Compound, Symmetry, System, Method, Remark, Result
MgCu2SiSe4, "Pmn2_1, no. 31", applied [010]–[100] shear of +2.25%, optB88-vdW, -, energy relative to the unstrained cell 0.702 meV/atom; shear stress 0.423 GPa
calcium ferrite-type strontium indium oxide, -, -1.2% [001] uniaxial strain, PET-MAD-S 1.6+D3(BJ) (machine-learned potential), -, "energy relative to the unstrained cell 1.088 meV/atom; uniaxial stress, positive in tension -2.221 GPa"
Ga3BP4, "R3m, no. 160", +2% [0001] uniaxial strain, PET-MAD-S 1.6 (machine-learned potential), -, "energy relative to the unstrained cell 4.551 meV/atom; uniaxial stress, positive in tension 4.038 GPa"
ordered In0.5Ga0.5S, "R3m, no. 160", +0.5% [0001] uniaxial strain, rVV10, -, "energy relative to the unstrained cell 0.069 meV/atom; uniaxial stress, positive in tension 0.175 GPa"
indium sesquioxide, "Pbcn, no. 60", "under uniaxial strain of +1.5% in the [010] direction, other dimensions fixed", r2SCAN+D4, -, "energy relative to the unstrained cell 2.564 meV/atom; uniaxial stress, positive in tension 4.431 GPa"
pyrite-type SnO2, Pa-3, +1.5% shear strain between [110] and [001], PET-MAD-S 1.6 (machine-learned potential), -, energy relative to the unstrained cell 0.937 meV/atom; shear stress 1.834 GPa
GaAl3P2Sb2, "P-4m2, no. 115", +1% [001] uniaxial strain, DFT-r2SCAN, -, "energy relative to the unstrained cell 0.547 meV/atom; uniaxial stress, positive in tension 0.722 GPa"
Ga5Al2As4Sb3, "R3m, no. 160", ε_biax = -0.5% in the (10-10) plane, r2SCAN+D4, -, "energy relative to the unstrained cell 0.529 meV/atom; mean in-plane stress, positive in tension -0.689 GPa"
ZnPbSn2P3Sb, "P1, no. 1", "+1% (100) biaxial strain, out-of-plane dimension fixed", DFT-r2SCAN, -, "energy relative to the unstrained cell 1.738 meV/atom; mean in-plane stress, positive in tension 0.998 GPa"
MgZn3S2Se2, "R3m, no. 160", +0.5% [0001] uniaxial strain, DFT (LDA), -, "energy relative to the unstrained cell 0.175 meV/atom; uniaxial stress, positive in tension 0.543 GPa"
Pb2AlTaO6, Fm-3m, "-3% biaxial strain in the (001) plane, other dimensions held", DFT-PBEsol, -, "energy relative to the unstrained cell 33.56 meV/atom; mean in-plane stress, positive in tension -15.75 GPa"
pyrite-type SiN2, -, +2% [111] uniaxial strain, r2SCAN+D3(BJ), -, "energy relative to the unstrained cell 7.905 meV/atom; uniaxial stress, positive in tension 17.36 GPa"
intermetallic TiPd2, "I4/mmm, no. 139", +1% [100] uniaxial strain, DFT-r2SCAN, doubtful, energy relative to the unstrained cell -1.971 meV/atom
intermetallic MgAgAl4, "C2/m, no. 12", "+2.4% (001) biaxial strain, out-of-plane dimension fixed", EAM (force field), -, "energy relative to the unstrained cell 8.235 meV/atom; mean in-plane stress, positive in tension 2.797 GPa"
SnSi3, P-4m2, -1.5% uniaxial strain along [100], DFT (LDA), -, "energy relative to the unstrained cell 2.117 meV/atom; uniaxial stress, positive in tension -1.921 GPa"
ordered GaSe0.5S0.5, "R3m, no. 160", "under uniaxial strain of +1% in the [1-100] direction, other dimensions fixed", rVV10, -, "energy relative to the unstrained cell 0.702 meV/atom; uniaxial stress, positive in tension 0.930 GPa"
NaH2N, "P-42_1m, no. 113", ε_biax = -0.5% in the (001) plane, DFT (LDA), -, "energy relative to the unstrained cell 0.140 meV/atom; mean in-plane stress, positive in tension -0.346 GPa"
ZnIn2SnO6, R3, -1.2% uniaxial strain along [0001], MACE-MPA-0 (machine-learned potential), -, "energy relative to the unstrained cell 0.871 meV/atom; uniaxial stress, positive in tension -1.864 GPa"
ordered AlP0.75As0.25, "Amm2, no. 38", "-4.5% (010) biaxial strain, out-of-plane dimension fixed", DFT-r2SCAN, -, "energy relative to the unstrained cell 61.61 meV/atom; mean in-plane stress, positive in tension -11.30 GPa"
intermetallic Co2Fe, "C2/c, no. 15", +2.4% [010] uniaxial strain, SevenNet-0 (machine-learned potential), -, "energy relative to the unstrained cell 2.373 meV/atom; uniaxial stress, positive in tension 2.868 GPa"
AlSiCN, "P3m1, no. 156", "+2.4% (0001) biaxial strain, out-of-plane dimension fixed", DFT-r2SCAN, -, "energy relative to the unstrained cell 20.76 meV/atom; mean in-plane stress, positive in tension 12.66 GPa"
Ag2HgGeTe4, "I-4, no. 82", ε_biax = +1.5% in the (001) plane, MACE-MPA-0 (machine-learned potential), -, "energy relative to the unstrained cell 1.380 meV/atom; mean in-plane stress, positive in tension 0.438 GPa"
Zn4OTe3, "P-43m, no. 215", ε_biax = +3% in the (001) plane, DFT-HSE06, -, "energy relative to the unstrained cell 9.783 meV/atom; mean in-plane stress, positive in tension 2.135 GPa"
In2GaTe2Se, "P-3m1, no. 164", ε_biax = +3% in the (11-20) plane, DFT (LDA), -, "energy relative to the unstrained cell 12.64 meV/atom; mean in-plane stress, positive in tension 2.693 GPa"